DFT results

ωB97X-D3(BJ) predicts that gaseous W(CO)2(NH3)⁺ (quartet, cation of: amminedicarbonyltungsten) has a zero point energy (ZPE) of 1.498 eV.

ωB97X-D3(BJ) predicts that gaseous Cu(NMe2) (name: (dimethylamido)copper) has a zero point energy (ZPE) of 2.206 eV.

ωB97X-D3(BJ) gives gaseous SbCl3(OH2)⁺ (doublet, cation of: aquatrichloroantimony) a zero point energy (ZPE) of 0.747 eV, a lowest harmonic vibrational frequency of 21 cm-1 and a highest harmonic frequency of 3870 cm-1.

ωB97X-D3(BJ) predicts that gaseous Rh(C5Me5)(CO)⁻ (doublet, anion of: carbonyl(pentamethylcyclopentadienyl)rhodium) has a zero point energy (ZPE) of 6.229 eV.

ωB97X-D3(BJ) gives gaseous AlMe2(OH)⁻ (doublet, anion of: hydroxodimethylaluminium) (remark: the ion is at best metastable) a zero point energy (ZPE) of 2.258 eV.

ωB97X-D3(BJ) predicts that gaseous SiClBrI⁻ (singlet, anion of: bromochloroiodosilyl radical) has a zero point energy (ZPE) of 0.088 eV.

ωB97X-D3(BJ) predicts that gaseous ZnCl(OH)⁺ (doublet, cation of: chloro(hydroxo)zinc) has a zero point energy (ZPE) of 0.326 eV.

ωB97X-D3(BJ) gives gaseous W(C6H6)(CO)2⁻ (doublet, anion of: (benzene)dicarbonyltungsten) a zero point energy (ZPE) of 3.174 eV.

ωB97X-D3(BJ) gives gaseous HfMe(NMe2) (name: (dimethylamido)(methyl)hafnium) a zero point energy (ZPE) of 3.142 eV.

ωB97X-D3(BJ) gives gaseous IrCp(NH3)⁻ (doublet, rearranged, anion of: ammine(cyclopentadienyl)iridium) a zero point energy (ZPE) of 3.248 eV.

ωB97X-D3(BJ) predicts that gaseous BiBr⁺ (doublet, cation of: bismuth monobromide) has a zero point energy (ZPE) of 0.018 eV and a harmonic frequency ω_e of 294 cm-1.

ωB97X-D3(BJ) gives gaseous SnF4(CO) (name: carbonyltetrafluorotin) a zero point energy (ZPE) of 0.411 eV, a lowest harmonic vibrational frequency of 64 cm-1 and a highest harmonic frequency of 2301 cm-1.